First-principles data

gaseous PH2F | PBE0-D3(BJ) | d_P-H (central atom-ligand bond) 1.425 angstrom | d_P-F (central atom-ligand bond) 1.608 angstrom | intrinsic atomic orbital partial charge on the central phosphorus 0.57 e | Bader partial charge on the P centre 1.85 e
gaseous PH(NMe2)⁻, singlet, anion of: (dimethylamido)hydridophosphorus | ωB97X-D3(BJ) | r(P-H) (center to ligand) 1.452 angstrom | P–N distance 1.779 angstrom | angle subtended at P by H and N 97 deg
gaseous PHF⁺, singlet, cation of: fluorohydridophosphorus | ωB97X-D3(BJ) | P–H distance 1.431 angstrom | P–F distance 1.520 angstrom | angle subtended at P by F and H 97 deg
gaseous PHCl2 | PBE0-D3(BJ) | d_P-H (central atom-ligand bond) 1.421 angstrom | d_P-Cl (central atom-ligand bond) 2.052 angstrom | intrinsic atomic orbital partial charge on the central phosphorus 0.51 e | Bader partial charge on the P centre 1.64 e
gaseous PH2(nPr) | PBE0-D3(BJ) | d_P-H (central atom-ligand bond) 1.422 angstrom | d_P-C (central atom-ligand bond) 1.851 angstrom | intrinsic atomic orbital partial charge on the central phosphorus 0.17 e | Bader partial charge on the P centre 1.48 e
gaseous PH2F⁺, doublet, cation of: fluorophosphine | ωB97X-D3(BJ) | r(P-H) (center to ligand) 1.409 angstrom | P–F distance 1.523 angstrom | angle subtended at P by F and H 108 deg | H-P-H bond angle 114 deg
gaseous PH2Me | PBE0-D3(BJ) | d_P-H (central atom-ligand bond) 1.420 angstrom | d_P-C (central atom-ligand bond) 1.850 angstrom | intrinsic atomic orbital partial charge on the central phosphorus 0.17 e | Bader partial charge on the P centre 1.50 e